crystal & symmetry & system & theory & remark & result \\
\hline
K2HfRuO6 & Fm-3m & - & DFT-r2SCAN & - & second-order elastic constant C$_{44}$ 87.88 GPa; largest single-site spin moment (m$_{max}$) 1.355 μB; ν (Hill average) 0.244; longitudinal sound speed in the polycrystalline material 7.404 km s⁻¹; polycrystalline transverse sound velocity 4.306 km s⁻¹; Debye temperature from elastic constants 610.5 K \\
CdZn$_4$Te$_5$ & R$\bar{3}$m & - & PET-OMAD-S (machine-learned potential) & - & second-order elastic constant C$_{44}$ 31.87 GPa; ν (Hill average) 0.347; longitudinal sound speed in the polycrystalline material 3.384 km s⁻¹; polycrystalline transverse sound velocity 1.637 km s⁻¹; Debye temperature from elastic constants 191.3 K \\
NbMnPd$_6$ & P4/mmm & at 10 GPa & SevenNet-l3i5 (machine-learned potential) & - & second-order elastic constant C$_{44}$ 97.48 GPa; ν (Hill average) 0.336; longitudinal sound speed in the polycrystalline material 5.234 km s⁻¹; polycrystalline transverse sound velocity 2.599 km s⁻¹; Debye temperature from elastic constants 354.5 K \\
Fe$_2$Ir$_4$GaAl & P4/mmm & - & MACE-MPA-0 (machine-learned potential) & - & second-order elastic constant C$_{44}$ 114.6 GPa; ν (Hill average) 0.394; longitudinal sound speed in the polycrystalline material 4.666 km s⁻¹; polycrystalline transverse sound velocity 1.948 km s⁻¹; Debye temperature from elastic constants 272.4 K \\
V$_2$CrRu$_9$ & P4/mmm & - & MACE-MPA-0 (machine-learned potential) & - & second-order elastic constant C$_{44}$ 158.8 GPa; ν (Hill average) 0.299; longitudinal sound speed in the polycrystalline material 6.306 km s⁻¹; polycrystalline transverse sound velocity 3.379 km s⁻¹; Debye temperature from elastic constants 469.1 K \\
MnFe3Ga4 & P4/mmm & - & DFT-PBEsol & - & second-order elastic constant C$_{44}$ 127.7 GPa; ν (Hill average) 0.299; longitudinal sound speed in the polycrystalline material 5.833 km s⁻¹; polycrystalline transverse sound velocity 3.125 km s⁻¹; Debye temperature from elastic constants 455.9 K \\
Ba$_2$TaGeO$_6$ & P4/mmm & - & MACE-MPA-0 (machine-learned potential) & - & second-order elastic constant C$_{44}$ 73.28 GPa; ν (Hill average) 0.249; longitudinal sound speed in the polycrystalline material 5.369 km s⁻¹; polycrystalline transverse sound velocity 3.105 km s⁻¹; Debye temperature from elastic constants 422.1 K \\
LaFAt$_2$ & R3m & - & PET-MAD-S 1.6+D3(BJ) (machine-learned potential) & - & second-order elastic constant C$_{44}$ 9.32 GPa; ν (Hill average) 0.270 \\
PbIr$_2$S$_6$ & P$\bar{3}$1m & - & SevenNet-l3i5 (machine-learned potential) & - & second-order elastic constant C$_{44}$ 15.09 GPa; ν (Hill average) 0.407; longitudinal sound speed in the polycrystalline material 3.183 km s⁻¹; polycrystalline transverse sound velocity 1.263 km s⁻¹; Debye temperature from elastic constants 152.9 K \\
Ba2GaAgO4 & P4/mmm & on the lattice of Ba2ScAgO4 & SevenNet-0 (machine-learned potential) & - & second-order elastic constant C$_{44}$ 19.18 GPa; ν (Hill average) 0.305; longitudinal sound speed in the polycrystalline material 4.193 km s⁻¹; polycrystalline transverse sound velocity 2.221 km s⁻¹; Debye temperature from elastic constants 279.1 K \\
Sc$_4$IrCoPt$_2$ & R$\bar{3}$m & - & MACE-MPA-0 (machine-learned potential) & - & second-order elastic constant C$_{44}$ 40.49 GPa; ν (Hill average) 0.353; longitudinal sound speed in the polycrystalline material 4.461 km s⁻¹; polycrystalline transverse sound velocity 2.125 km s⁻¹; Debye temperature from elastic constants 277.3 K \\
Co$_4$NiAl$_3$ & P4mm & - & EAM (force field) & doubtful: it relaxed to a cell whose proportions differ from the given one's by over 8% & second-order elastic constant C$_{44}$ 139.1 GPa; ν (Hill average) 0.314 \\
CdHfO$_3$ (cadmium hafnate) & R$\bar{3}$ & - & MACE-MPA-0 (machine-learned potential) & - & second-order elastic constant C$_{44}$ 26.87 GPa; ν (Hill average) 0.361; longitudinal sound speed in the polycrystalline material 4.771 km s⁻¹; polycrystalline transverse sound velocity 2.224 km s⁻¹; Debye temperature from elastic constants 312.9 K \\
Mg$_5$ZnSSe$_5$ & R3 & - & PET-OMAD-S (machine-learned potential) & - & second-order elastic constant C$_{44}$ 14.24 GPa; ν (Hill average) 0.364; longitudinal sound speed in the polycrystalline material 4.542 km s⁻¹; polycrystalline transverse sound velocity 2.101 km s⁻¹; Debye temperature from elastic constants 241.3 K \\
Ni$_2$PdCuSn$_4$ & P$\bar{3}$m1 & - & SevenNet-l3i5 (machine-learned potential) & - & second-order elastic constant C$_{44}$ 41.63 GPa; ν (Hill average) 0.407; longitudinal sound speed in the polycrystalline material 3.805 km s⁻¹; polycrystalline transverse sound velocity 1.509 km s⁻¹; Debye temperature from elastic constants 192.0 K \\
CaGeTe$_2$ & P4/mmm & - & PET-MAD-S 1.6 (machine-learned potential) & - & second-order elastic constant C$_{44}$ 17.19 GPa; ν (Hill average) 0.231; longitudinal sound speed in the polycrystalline material 4.054 km s⁻¹; polycrystalline transverse sound velocity 2.399 km s⁻¹; Debye temperature from elastic constants 254.6 K \\